Calculations on the TiN/o-ZrO2/TiN stack in short circuit ((001)-oriented Pca2_1 film, Ti-terminated (111) electrodes) (8 cation planes thick, rock-salt TiN strained to fit the film, abrupt single-domain model, polarization counted from cubic fluorite, with 1 O removed for each outermost cation at its top interface, polarized toward the top interface, planes counted from the interface that the polarization points away from) with r2SCAN+rVV10 (remark: not checked against measurements; the film became distorted at an interface) yield an average cation Bader charge in cation layer 7 of 2.63 e and an average cation Bader charge in cation layer 8 of 1.28 e.